First-principles data

clean NiAl(110) surface, surface Al atom (bonded to 6 Ni and 2 Al, and to O of the adsorbate; 0.2 Å above the adsorbate-free surface's top heavy atom) beside intact adsorbed acetic acid, coverage 1.08 per nm² by RPBE ΔSCF on r2SCAN+rVV10 geometries (remark: its lab check passed, but had no case like this; its calibration, in a metal, may not carry over; at best metastable, as a reacted form is lower) -> core-level Al 2p3/2 binding energy (from the Fermi level, calibrated to one measured line) 72.97 eV
ordered Sc0.125Al0.875N (space group Cm), Fe on the Al site, an ordered alloy, on the 2a site with 4 N neighbours at a mean 1.91 Å by r2SCAN with HSE06 band edges (remark: this method missed its lab check on levels) -> zero phonon line (hole capture at charge -1) 3.52 eV, relaxation energy (hole capture at charge -1) 0.61 eV, mean phonon energy (hole capture at charge -1) 76 meV, lower bound on the Huang Rhys factor (hole capture at charge -1) 8.0, classical barrier to nonradiative capture (hole capture at charge -1) 3.46 eV, emission width at 300 K (hole capture at charge -1) 0.54 eV
amorphous InGaZnO4 generated with a cooling rate of 3 K/ps, Zn atom (bonded to 5 O; 2.53 Å from the defect) at interstitial H (charge -1; as H on metal; nearest metals Ga at 1.6 Å, Zn at 1.8 Å, Zn at 2.5 Å, Ga at 2.6 Å and Zn at 2.7 Å) by HSE06 on r2SCAN geometries (remark: such values missed their lab check; a learned potential made the glass; usually not the lowest form at this charge) -> quadrupole coupling C_Q of ⁶⁷Zn 17.3 MHz
copper oxide Cu2O (space group Pn-3m), interstitial H atom paired with a Cu vacancy, charge 0, atom: O with 3 Cu at 1.85 Å, 1.3 Å from the defect by PBEsol ΔSCF on r2SCAN geometries (remark: such values missed their lab check) -> core-level O 1s binding-energy shift (relative to the perfect crystal) -0.69 eV
amorphous oxide with a metal composition of In:Ga:Zn = 3:1:2, In atom (bonded to 5 O; 2.81 Å from the defect) at interstitial H (charge -1; as H on metal; nearest metals In at 1.8 Å, Zn at 1.8 Å, In at 2.8 Å, Zn at 2.8 Å and Zn at 3.0 Å) by r2SCAN (remark: such values missed their lab check, which had only other elements; a learned potential made the glass; usually not the lowest form at this charge; includes a lasting rearrangement of the glass) -> quadrupole coupling C_Q of ¹¹⁵In -272 MHz, field-gradient asymmetry η 0.89
gaseous Ir(SiH3)(CO)2, name: dicarbonyl(silyl)iridium by ωB97M-V//ωB97X-D3(BJ) -> change in the cation's energy on relaxing from the neutral's geometry -0.58 eV, change in the anion's energy on relaxing from the neutral's geometry -0.22 eV
bixbyite In2O3 (space group Ia-3), Fe on In's site, on the In site with 6 O neighbours at a mean 2.19 Å, net spin 4 μB at charge +1 and 5 μB at charge 0 by r2SCAN (remark: the host also self-traps holes; such energies were too low in their lab check) -> vertical photoionization energy (hole release from charge +1) 1.65 eV
gaseous PtH⁺, singlet, cation of: platinum monohydride by ωB97X-D3(BJ) (remark: the ion may have a lower form) -> Hirshfeld charge on the Pt atom 0.91 e, Hirshfeld charge on the H atom 0.09 e
single Ir atom adsorbed on Ru(0001) by transition-state theory on RPBE with r2SCAN+rVV10's prefactor (remark: the same calculation in r2SCAN+rVV10 missed its lab check on barriers) -> rate per path of hopping in the easiest direction (25 °C) 6500 s⁻¹, rate per path of hopping in the easiest direction (100 °C) 350000 s⁻¹, rate per path of hopping in the easiest direction (250 °C) 3.3e+07 s⁻¹, rate per path of hopping in the easiest direction (400 °C) 4.1e+08 s⁻¹
TaNiTe2 (space group Pmna), r2SCAN structure, axes c < b < a by HSE06 + Boltzmann transport with a constant mean free path (remark: not checked against measurements; without dispersion, so weakly bound layers or chains may lie too far apart) -> transverse orbital magnetoresistance Δρ/ρ (averaged over three axes, with field times mean free path at 100 T nm) 2.4 %, transverse orbital magnetoresistance Δρ/ρ (averaged over three axes, with field times mean free path at 1000 T nm) 59 %, longitudinal orbital magnetoresistance Δρ/ρ (averaged over three axes, with field times mean free path at 100 T nm) 0.51 %, longitudinal orbital magnetoresistance Δρ/ρ (averaged over three axes, with field times mean free path at 1000 T nm) 11 %
θ-TaN(0001) with a full layer of NH in the next N sites and adsorbed H2O, coverage 1.12 per nm², intact by r2SCAN+rVV10 (remark: an idealized termination) -> net Bader charge on the adsorbate -0.02 e, work function change on adsorption 0.39 eV
isolated system of one neutral silver atom and one neutral cadmium atom, lowest electronic state found, relative to the separate atoms by scalar-relativistic LDA (remark: not checked against measurements) -> interaction energy (0.8 Å apart) 617.6 eV, interaction energy (0.9 Å apart) 386.6 eV, interaction energy (1 Å apart) 249.7 eV, interaction energy (1.1 Å apart) 162.8 eV, interaction energy (1.2 Å apart) 107.3 eV, interaction energy (1.3 Å apart) 70.37 eV
adsorbed aniline on the bare (110) surface of molybdenum, coverage 0.89 per nm², intact by vdW-DF2 -> shortest bond from adsorbate C to surface Mo 2.35 Å
the gas-phase reaction Cd(OMe)2 → Cd(OMe) + OMe by a collision-limit estimate on CCSD(T)//PBE0-D3(BJ) (remark: not checked against measurements) -> log10 of an upper bound on the high-pressure rate constant in s⁻¹ (200 °C) -12.3, log10 of an upper bound on the high-pressure rate constant in s⁻¹ (300 °C) -6.9, log10 of an upper bound on the high-pressure rate constant in s⁻¹ (400 °C) -3.1
free-standing (101) slab of tetragonal (P42/nmc) ZrO2 with 6 cation layers, indexed on a 3.6 × 3.6 × 5.2 Å cell, 1×2 cell, bare by r2SCAN+rVV10 (remark: not checked against measurements; the k-mesh can miss a band edge) -> ionisation energy (mean of both faces) 7.34 eV, electron affinity (mean of both faces) 2.87 eV, computed band gap (counting any surface states) 4.47 eV
amorphous In-Ga-Zn oxide (In:Ga:Zn = 4:1:1), O atom (of those within 4 Å) whose 1s level changes most at an O vacancy holding one H (charge -1; with two electrons trapped on metals) by LAK ΔSCF on r2SCAN geometries (remark: not checked against measurements; a learned potential made the glass; without the cell's charged background, about 0.2 eV higher per unit of positive charge; most sites may ionize in a larger cell; some sites aren't minima in HSE06; some sites include a lasting rearrangement of the glass; most sites are probably less stable than at charge +1) -> core-level O 1s binding-energy shift (relative to its element's mean in the defect-free film, mean over 10 sites) -0.41 eV, core-level O 1s binding-energy shift (relative to its element's mean in the defect-free film, lowest of 10 sites) -0.99 eV, core-level O 1s binding-energy shift (relative to its element's mean in the defect-free film, highest of 10 sites) 0.13 eV